Ga₄Al₃N₇ (space group R3m)
functional: DFT-PBEsol
elastic constant C13: 85.97 GPa
elastic constant C33: 410.5 GPa
elastic constant C44: 95.64 GPa
Poisson's ratio (Hill average): 0.260
Vickers hardness (empirical estimate): 16.70 GPa
longitudinal speed of sound in a polycrystal: 8.314 km/s

InBN2 (space group P-4m2)
functional: DFT (LDA)
elastic constant C13: 162.2 GPa
elastic constant C33: 448.7 GPa
elastic constant C44: 127.8 GPa
Poisson's ratio (Hill average): 0.275
longitudinal speed of sound in a polycrystal: 7.738 km/s
transverse speed of sound in a polycrystal: 4.308 km/s

Cs₂CaCdP₂ (space group P4̄m2)
functional: DFT-PBEsol
elastic constant C13: 14.84 GPa
elastic constant C33: 30.97 GPa
elastic constant C44: 11.99 GPa
Poisson's ratio (Hill average): 0.238
longitudinal speed of sound in a polycrystal: 3.245 km/s
transverse speed of sound in a polycrystal: 1.903 km/s

AgPt (space group P4/nmm)
functional: DFT-r2SCAN
elastic constant C13: 138.0 GPa
elastic constant C33: 207.5 GPa
elastic constant C44: 61.17 GPa
Poisson's ratio (Hill average): 0.356
longitudinal speed of sound in a polycrystal: 3.928 km/s
transverse speed of sound in a polycrystal: 1.857 km/s

YHI2 (space group P63/mmc)
functional: rVV10
elastic constant C13: 9.24 GPa
elastic constant C33: 36.34 GPa
elastic constant C44: 6.87 GPa
Poisson's ratio (Hill average): 0.269

CsKGaInCl₆ (space group R3)
functional: DFT-PBEsol
elastic constant C13: 16.23 GPa
elastic constant C33: 25.92 GPa
elastic constant C44: 8.79 GPa
Poisson's ratio (Hill average): 0.364
longitudinal speed of sound in a polycrystal: 3.003 km/s
transverse speed of sound in a polycrystal: 1.390 km/s

BeAg₂GeS₄ (space group I4̄2m)
functional: DFT-PBEsol
elastic constant C13: 64.20 GPa
elastic constant C33: 123.6 GPa
elastic constant C44: 34.41 GPa
Poisson's ratio (Hill average): 0.340
longitudinal speed of sound in a polycrystal: 4.883 km/s
transverse speed of sound in a polycrystal: 2.407 km/s

AlGeP (space group P3m1)
functional: DFT-PBEsol
elastic constant C13: 38.84 GPa
elastic constant C33: 161.1 GPa
elastic constant C44: 40.69 GPa
Poisson's ratio (Hill average): 0.254
Vickers hardness (empirical estimate): 7.095 GPa
longitudinal speed of sound in a polycrystal: 6.473 km/s